Computed values

Calculations on the (Ca$_\text{Zr}$ + V$_\text{O}$) complex in monoclinic zirconium dioxide (charge +1, spin 1/2, on the O site with 3 Zr at a mean 2.09 Å, about C1 symmetry, nucleus: O with 3 Zr at 2.05 to 2.22 Å, 2.53 Å from the atom with the most spin) with DFT-HSE06 (remark: this charge is never the stable one) yield a net p spin on the atom (in its PAW sphere) of 0.085 electrons.
With DFT-HSE06, we obtain for the (O$_\text{i}$ + O$_\text{i}$) complex in hexagonal lanthana (charge -1, spin 1/2, about C1 symmetry, nucleus: O with 4 La at 2.34 to 2.42 Å and 1 O at 2.49 Å, 2.49 Å from the atom with the most spin) (remark: this charge is never the stable one) a net p spin on the atom (in its PAW sphere) of 0.085 electrons.
Calculations on the (Ca$_\text{Al}$ + Si$_\text{Al}$) complex in aluminum nitride (charge +1, spin 1/2, about C1 symmetry, nucleus: N with 3 Al at 1.90 to 1.94 Å and 1 Ca at 2.22 Å, with the most spin) with DFT-HSE06 yield a net p spin on the atom (in its PAW sphere) of 0.495 electrons.
With DFT-HSE06, we obtain for the (S$_\text{O}$ + Cu$_\text{i}$) complex in monoclinic hafnia (charge 0, spin 1/2, on the O site with 3 Hf at a mean 2.08 Å, about C1 symmetry, nucleus: O with 1 Cu at 1.98 Å and 3 Hf at 2.10 to 2.18 Å, 1.98 Å from the atom with the most spin) (remark: this charge is never the stable one) a net p spin on the atom (in its PAW sphere) of 0.042 electrons.
Calculations on the (La$_\text{Hf}$ + La$_\text{Zr}$) complex in HZO (space group Pc, monoclinic) (polar orthorhombic phase, Hf and Zr in alternate (001) planes, charge -1, spin 1/2, about C1 symmetry, nucleus: O with 2 Hf at 2.14 to 2.21 Å, 1 O at 2.26 Å and 1 Zr at 2.26 Å, with the most spin) with DFT-HSE06 (remark: this charge is never the stable one; the defect's images may have set the spin's place) yield a net p spin on the atom (in its PAW sphere) of 0.469 electrons.
Calculations on the (C$_\text{O}$ + Cu$_\text{i}$) complex in sapphire (aluminum oxide) (charge 0, spin 1/2, about C1 symmetry, nucleus: O with 4 Al at 1.85 to 2.10 Å and 1 Cu at 2.10 Å, 2.1 Å from the atom with the most spin) with DFT-HSE06 yield a net p spin on the atom (in its PAW sphere) of 0.026 electrons.
With DFT-HSE06, we obtain for the (Cd$_\text{Ga}$ + Zn$_\text{Ga}$) complex in gallium(III) nitride (charge -1, spin 1/2, about C1 symmetry, nucleus: N with 2 Ga at 1.91 to 1.92 Å, 1 Zn at 2.01 Å and 1 Cd at 2.22 Å, with the most spin) a net p spin on the atom (in its PAW sphere) of 0.402 electrons.
With DFT-HSE06, we obtain for the (B$_\text{Si}$ + S$_\text{O}$) complex in α-quartz silicon dioxide (space group P3$_2$21, trigonal) (charge +2, spin 1/2, about C1 symmetry, nucleus: O with 1 B at 1.33 Å and 1 Si at 1.65 Å, 2.96 Å from the atom with the most spin) a net p spin on the atom (in its PAW sphere) of 0.012 electrons.
Calculations on the (Ge$_\text{Ga}$ + O$_\text{i}$) complex in monoclinic gallium(III) oxide (charge 0, spin 1/2, on the Ga site with 4 O at a mean 1.84 Å, about C1 symmetry, nucleus: O with 1 Ge at 1.80 Å and 2 Ga at 1.92 to 1.94 Å, 2.47 Å from the atom with the most spin) with DFT-HSE06 (remark: this charge is never the stable one) yield a net p spin on the atom (in its PAW sphere) of 0.023 electrons.
Calculations on F on O's site next to a vacancy of Mg in MgO (space group Fm-3m) (charge +1, spin 1, about Cs symmetry, nucleus: O with 6 Mg at 2.08 to 2.14 Å, 5.11 Å from the atom with the most spin, mean of 2 alike) with DFT-HSE06 (remark: HSE06, which gave the structure, may spread the hole too far) yield a net p spin on the atom (in its PAW sphere) of 0.026 electrons.
Calculations on Te on O's site in wurtzite ZnO (space group P63mc) (charge +1, spin 1/2, about C1 symmetry, nucleus: O with 4 Zn at 1.95 to 2.01 Å, 3.18 Å from the atom with the most spin) with DFT-HSE06 yield a net p spin on the atom (in its PAW sphere) of 0.074 electrons.